DFT results

Formula, Case, Theory, Remark, ⟨Sc–X⟩ bond length [Å], Minimum Sc bond distance d_min [Å], ECoN(Sc), Maximum Sc displacement from the ideal position [Å], ⟨Ta–X⟩ bond length [Å], Minimum Ta bond distance d_min [Å]
rutile TiO2 with 4 Sc for Ti and 4 Ta for Ti in 8 formula units, "lowest arrangement found, stress-free, space group P-421m", r²SCAN+rVV10, not checked against measurements, 2.101, 2.069, 6, 0.00, 1.984, 1.931